Computed values

tetragonal zircon VBiO4 (space group No. 141), ε_[110] = -1.2%, uniaxial / DFT (LDA) / hole effective mass (harmonic mean over directions): 0.739 mₑ / E_strained − E_unstrained: 0.167 meV atom⁻¹ / σ_uniaxial (tensile > 0): -0.313 GPa
Al3B3N5As (space group No. 8) / DFT-PBEsol / hole effective mass (harmonic mean over directions): 0.572 mₑ
NbNaSeS (space group No. 187), ε_[0001] = -2.25%, uniaxial / PBE+rVV10L / hole effective mass (harmonic mean over directions): 0.628 mₑ
chalcopyrite ZnSnP2 (space group I-42d) / DFT-r2SCAN / hole effective mass (harmonic mean over directions): 0.183 mₑ / Hill-averaged shear modulus G_H: 43.66 GPa / E_VRH: 109.4 GPa / elastic stiffness c11: 111.8 GPa / elastic stiffness c12: 53.99 GPa
K2AgVS4 (space group Fddd) / DFT-PBE / hole effective mass (harmonic mean over directions): 1.316 mₑ
LaScS3 (space group Pnma), -1.5% biaxial strain in the (010) plane / DFT-PBE / hole effective mass (harmonic mean over directions): 0.496 mₑ
SnGeSi4N8 (space group No. 6), ε_[100] = -2.4%, uniaxial / GFN1-xTB (tight binding) / hole effective mass (harmonic mean over directions): 2.553 mₑ / E_strained − E_unstrained: 3.932 meV atom⁻¹ / σ_uniaxial (tensile > 0): -4.339 GPa
lutetium gallium aluminum oxide LuGa2AlO6 (space group No. 8) / revPBE (remark: doubtful) / hole effective mass (harmonic mean over directions): 2.934 mₑ
ordered Hf0.5Zr0.5Br4 (space group No. 3), lattice fixed to that of HfZrCl8 / DFT-PBE / hole effective mass (harmonic mean over directions): 0.733 mₑ
paraelectric NbLiO3 / WC / hole effective mass (harmonic mean over directions): 1.841 mₑ
lead calcium iodide Pb2CaI6 (space group No. 156), (0001) in-plane biaxial strain of +1.5% / DFT (LDA) / hole effective mass (harmonic mean over directions): 0.676 mₑ / E_strained − E_unstrained: 1.547 meV atom⁻¹ / average in-plane stress (tensile positive): 0.430 GPa
Al2YBN4 (space group No. 6), lattice fixed to that of ScAl2BN4 / DFT-PBE / hole effective mass (harmonic mean over directions): 1.944 mₑ
AgLi2SbBr6 (space group No. 225) / DFT-PBEsol / hole effective mass (harmonic mean over directions): 0.276 mₑ
rutile HfO2 / DFT (LDA) / hole effective mass (harmonic mean over directions): 1.895 mₑ
barium lanthanum tantalum oxide Ba2LaTaO6 (space group No. 12), (001) in-plane biaxial strain of -1% / RPBE (remark: doubtful) / hole effective mass (harmonic mean over directions): 1.532 mₑ
B2Nb2SO7 (space group No. 8), (010) in-plane biaxial strain of -2% / DFT-PBE / hole effective mass (harmonic mean over directions): 1.285 mₑ / E_strained − E_unstrained: 11.47 meV atom⁻¹ / average in-plane stress (tensile positive): -9.091 GPa
ScYB2O6 (space group No. 148), (0001) in-plane biaxial strain of +3% / DFT-r2SCAN / hole effective mass (harmonic mean over directions): 1.809 mₑ / E_strained − E_unstrained: 17.21 meV atom⁻¹ / average in-plane stress (tensile positive): 8.840 GPa
GeSiS2Se2 (space group No. 5), ε_[001] = +0.5%, uniaxial / DFT (LDA) (remark: doubtful) / hole effective mass (harmonic mean over directions): 0.991 mₑ
indium aluminum oxide InAlO3 (space group No. 12) / WC (remark: doubtful) / hole effective mass (harmonic mean over directions): 4.307 mₑ
AlBe2N2Cl (space group No. 187) / DFT-r2SCAN (remark: doubtful) / hole effective mass (harmonic mean over directions): 0.728 mₑ
rock-salt SrTe (space group No. 225) / DFT-PBE / hole effective mass (harmonic mean over directions): 0.345 mₑ
Hf3S4Se2, nanosheet / GLLB-SC / hole effective mass (harmonic mean over directions): 0.264 mₑ
MoWS2Se2 (space group No. 156), ε_biax = +1% in the (0001) plane, all other strains zero / optB88-vdW / hole effective mass (harmonic mean over directions): 0.736 mₑ
indium gallium aluminum phosphide InGaAlP3 (space group No. 44) / DFT (LDA) / hole effective mass (harmonic mean over directions): 0.225 mₑ
yttrium indium aluminum nitride Y6InAlN8 (space group No. 12) / DFT-PBEsol / hole effective mass (harmonic mean over directions): 0.684 mₑ / Hill-averaged shear modulus G_H: 101.2 GPa / E_VRH: 254.7 GPa
H2CdGeO4 (space group Pm) / revPBE / hole effective mass (harmonic mean over directions): 1.515 mₑ
ordered In0.5Ga0.5N (space group No. 156), ε_[1-100] = -1.5%, uniaxial / DFT-PBEsol (remark: doubtful: the gap is so narrow that the bands may be inverted) / hole effective mass (harmonic mean over directions): 0.130 mₑ
BaSrCd4As4 (space group P-3m1), at 1 GPa / DFT-PBE (remark: doubtful: the gap is so narrow that the bands may be inverted) / hole effective mass (harmonic mean over directions): 0.059 mₑ
yttrium tantalum oxide YTaO4 (space group No. 115) / DFT-PBEsol (remark: doubtful) / hole effective mass (harmonic mean over directions): 1.285 mₑ
HfZrSi2O8 (space group P2) / DFT-PBEsol / hole effective mass (harmonic mean over directions): 1.410 mₑ
lithium bismuth hafnium oxide LiBiHf2O6 (space group No. 12), (001) in-plane biaxial strain of +1.6% / DFT-PBE (remark: doubtful) / hole effective mass (harmonic mean over directions): 2.165 mₑ
gallium aluminum nitride GaAl2N3 (space group No. 21), (100) in-plane biaxial strain of +1% / DFT (LDA) / hole effective mass (harmonic mean over directions): 0.614 mₑ